When Hf₂NbIn (Cmcm, orthorhombic) (spin-orbit: if heavy) is calculated with derived from Eliashberg theory (on r2SCAN's linear response, with PBEsol's spin-orbit correction), the pair-breaking current density in the absence of defects is 9.92 MA/cm².

When BaMg₅Sn₂ (Immm, orthorhombic) is calculated with derived from Eliashberg theory (on r2SCAN's linear response, with PBEsol's spin-orbit correction), the pair-breaking current density in the absence of defects is 0.00 MA/cm².